First-principles data

compound; symmetry; functional; softest optical mode frequency at q = 0 (negative if unstable) [1/cm]
Co3RuNi4; P4/mmm, #123; MACE-MPA-0 (machine-learned potential); 81.99
HgSn4Se5; R-3m, #166; PET-OMat-S (machine-learned potential); 22.35
In4Hf2WO12; P1, #1; PET-MAD-S 1.6 (machine-learned potential); 101.2
Ru3Co2Ga5; R-3m; MACE-MPA-0 (machine-learned potential); 80.97